We ran PBEsol on MnNi₉Pt₂ [P-3m1] and found that its volume is 11 A^3/atom.
When Ga₂NTi₃(001) [P4₁32] (slab thickness = 6.8 Å) is calculated with r²SCAN+rVV10, the vacuum work function is 3.8 eV.
When Ca2CuGe2 [C2/m] is calculated with PET-OMAD-S (machine-learned potential) (remark: without LO-TO splitting), the highest-frequency Γ mode without LO–TO splitting is 234 cm^-1.
We ran PBEsol on Au at the Ta position (12-fold site) in B₂Ta₃ [P4/mbm] (1 in every 18 substituted) and found that its substitutional energy is 1.6 eV.
When BaP₂Zr(11-20) [R-3m] (slab thickness = 3.9 Å) is calculated with HSE06, the VBM depth below vacuum is 4.2 eV.
When a neutral Hf-on-Ni antisite (site 3 of 3) in YHf2Ni9 [C2/m] (36-atom cell) is calculated with PBEsol, the DOS within ~0.4 eV of EF is 0.833 states/eV per atom.
When Mo₂TaTi(110) [P4mm] (slab thickness = 6.7 Å) is calculated with PBEsol, the surface energy per unit area is 2.8 J/m2.
We ran PBEsol on CoMnZn₂(100) [I4/mmm] (slab thickness = 7.3 Å) and found that its DOS within ~0.2 eV of EF is 0.462 states/eV per atom, its spin polarization near EF is -20.99 % and its largest atomic spin magnetic moment is 3.551 μ_B.
When the (11-20) surface of KAsF6 [R-3m] (15.0 Å film) is calculated with r2SCAN, the electron affinity (EA) is 3.6 eV.
When a (10-10) thin film of Fe₄MoTa (~8 Å thick, outermost Fe replaced by Co) is calculated with PBEsol, the magnetization M is 0.5 μ_B/atom.
When Al at the Ga position in B₄GaP₅ [R3m] (1 in every 4 substituted) is calculated with PET-MAD-S 1.6 (machine-learned potential), the substitutional energy is -0.3 eV.
We ran r²SCAN+D3(BJ) on a neutral Sb-on-As antisite defect in AsSb₃Te₃ [C2/m] (pure-element reservoirs, 42-atom supercell) and found that its defect formation enthalpy ΔHf is -0.2 eV.
We ran r2SCAN on ScAl4N5 [Imm2] and found that its volume is 11 A^3/atom.
We ran OFR2 on AuPd₃Sn(001) [C2/c] (slab thickness = 9.2 Å) and found that its vacuum work function is 4.9 eV.
We ran PBEsol on a (001) thin film of GeMgTa (roughly 14 angstroms thick, using the ordered phase's crystallographic axes, outermost magnesium atoms replaced by indium) and found that its vacuum work function is 4.6 eV.
When Pb at the Zr position in 1T-Te₂Zr [P-3m1] (1 in every 9 substituted) is calculated with HSE06+D3(BJ), the DOS within ~0.4 eV of EF is 0.274 states/eV per atom.